Calculations on V_Sc migration in orthorhombic perovskite scandium aluminate (ion charge: 3, path: the easiest that leads in all three directions) with r2SCAN on a learned potential's paths yield a 3D migration barrier of 3.61 eV.
With r2SCAN+rVV10 on a learned potential's paths, we obtain for Sᵢ diffusion in mercury cadmium sulfide (Hg₂CdS₃) [No. 9] (path: the easiest that leads in all three directions) a 3D migration barrier of 0.29 eV.